First-principles data

ordered SnS0.25Se0.5Te0.25 (R3m, No. 160)
functional: r2SCAN meta-GGA
remark: doubtful: the gap is so narrow that the bands may be inverted
conduction-band effective mass: 0.15 m_0

Cs2CaI2Cl2 (I4/mmm, No. 139)
functional: r2SCAN+D3(BJ)
remark: doubtful
conduction-band effective mass: 0.51 m_0

ordered Fr3TeSe0.5S0.5 (P3, No. 143)
functional: DFT (PBEsol)
remark: doubtful
conduction-band effective mass: 0.23 m_0

NaSrBi (F-43m, No. 216)
functional: r2SCAN meta-GGA
conduction-band effective mass: 0.15 m_0

ordered AgAlS1.5Te0.5 (C2, No. 5)
functional: EV93
conduction-band effective mass: 0.25 m_0

SrSbAsO6 (P312, No. 149)
functional: r2SCAN meta-GGA
conduction-band effective mass: 0.43 m_0

AgCd2InSe2S2 (Fmm2)
functional: r2SCAN meta-GGA
conduction-band effective mass: 0.11 m_0

La6MoO12 (R-3, No. 148)
functional: DFT-LDA
remark: doubtful
conduction-band effective mass: 4.50 m_0

ordered InP0.4As0.4Sb0.2 (I-4m2, No. 119)
functional: TASK
conduction-band effective mass: 0.05 m_0

CaGaAlS4 (Cmcm, No. 63)
functional: DFT (PBEsol)
conduction-band effective mass: 0.49 m_0

HfPb2GeO8 (Cmm2, No. 35)
functional: r2SCAN meta-GGA
conduction-band effective mass: 0.22 m_0

InAl4P3As2 (Imm2)
functional: TASK
remark: doubtful
conduction-band effective mass: 0.33 m_0